DFT results

cubic BaFeO<sub>3</sub> / r²SCAN+SOC / calculated band gap 0.0 eV
MgZn<sub>2</sub>S<sub>3</sub> [P3m1] / DFT (PBEsol) / calculated band gap 2.3 eV
Co<sub>8</sub>N [Fm-3m], +3% [001]/[110] shear strain / DFT (PBEsol) / calculated band gap 0.0 eV
ordered Sc<sub>0.5</sub>In<sub>0.25</sub>Ga<sub>0.25</sub>N [R3m], +2.4% [0001] uniaxial strain, lateral dimensions fixed / HSE06 hybrid DFT / calculated band gap 2.0 eV
Ag<sub>2</sub>HgSnS<sub>2</sub>TeSe [Cm] / HSE06 hybrid DFT / calculated band gap 0.5 eV
Ba<sub>2</sub>ScAuO<sub>6</sub> [Fm-3m] / HSE06 hybrid DFT / calculated band gap 3.1 eV
ordered CdBeS<sub>1.5</sub>Se<sub>0.5</sub> [R3m], -1.5% [1-100] uniaxial strain, lateral dimensions fixed / SOGGA11 / calculated band gap 1.7 eV
HfAu<sub>5</sub>Al [P4/mmm], cell parameters taken from HfPt<sub>5</sub>Al / HSE06 hybrid DFT / calculated band gap 0.0 eV
Na2LiAu3C6 [R32] / HSE06 hybrid DFT / calculated band gap 2.8 eV
ordered Mg<sub>0.25</sub>Zn<sub>0.75</sub>Te<sub>0.75</sub>Se<sub>0.25</sub> [Amm2] / DD-r²SCANH+SOC / calculated band gap 1.7 eV
BaZnO<sub>2</sub> (barium zinc oxide) [P3<sub>1</sub>21], -3% [1-100] uniaxial strain / r²SCAN+rVV10 / calculated band gap 2.8 eV
KLiSe [P4/nmm] / HSE06@PBE / calculated band gap 3.6 eV